Computed values

Ga3NAsSb [Imm2], (100) surface, 7.5 Å film
functional: SCAN+rVV10
remark: doubtful: it includes the strain energy of another functional's geometry
surface formation energy: 0.5 J/m2

NbAuAl [P-6m2, hexagonal], (11-20) surface, 10.9 Å film
functional: DFT (PBEsol)
electronic density of states near the Fermi level (within about 0.2 eV): 0.687 states/eV per atom

Zr3C2O [C2/m, monoclinic], (010) surface, 14.7 Å film
functional: DFT (PBEsol)
surface formation energy: 2.4 J/m2

Ba3Sr2Ca [Cmmm, orthorhombic], (100) surface, 13.3 Å film
functional: r²SCAN+SOC
remark: doubtful: it includes the strain energy of another functional's geometry
surface formation energy: 0.4 J/m2

Sr2PtH4 [I4/mmm, tetragonal], neutral V_{H} (1-fold site), 35-atom cell
functional: r2SCAN meta-GGA
mean radial displacement of the defect's first coordination shell (positive outward): 0.013 Å
max. displacement of host atoms: 0.023 Å

BaNi3Ga2 [P-1, triclinic]
functional: HSE06 hybrid DFT
electronic density of states near the Fermi level (within about 0.4 eV): 0.440 states/eV per atom

TiCo4Ge6, film, in (100) orientation,, about 9 Å thick (on the ordered crystal's own axes), with Pd for the outermost Co
functional: HSE06 hybrid DFT
calculated electronic band gap: 0.0 eV

Cs4ZnAs2 [R-3m, rhombohedral]
functional: rMS-RPBEl
calculated maximum gap around the Fermi energy: 1.293 eV
calculated electronic gap between occupied and empty levels: 1.293 eV

MgCdZn2O4 [Cmmm, orthorhombic], neutral V_{O} (next to 1 Cd, 1 Mg and 4 Zn), 32-atom cell
functional: r2SCAN meta-GGA
calculated maximum gap around the Fermi energy: 1.466 eV
calculated electronic gap between occupied and empty levels: 1.466 eV

RaPtBr3Cl3 [Cm, monoclinic]
functional: mBEEF
formation enthalpy: -1.3 eV/atom

ordered Ba0.25Ca0.75O [Pm-3m, cubic]
functional: rigid-ion Morse (force field)
remark: doubtful: the cell and its end members may not have kept one structure
energy relative to the composition-weighted average of BaO and CaO in their Fm-3m forms: 162.1 meV/atom

YNi4Ga2Al [R-3m], (11-20) surface, 6.0 Å film
functional: PET-OMat-S (machine-learned potential)
surface formation energy: 1.5 J/m2